Calculated properties

## Ti2Nb2Hg (I4/mmm)
r2SCAN+rVV10 results
computed band gap: 0.00 eV

## CsCuCl2 (Cmcm)
HSE06 hybrid DFT results
computed band gap: 3.48 eV

## CaAs2O6 (P-31m, no. 162)
DD-r2SCANH with spin-orbit coupling results
computed band gap: 7.40 eV

## Cs2RbInF6 (Fm-3m, no. 225)
HSE06 hybrid DFT results
computed band gap: 7.56 eV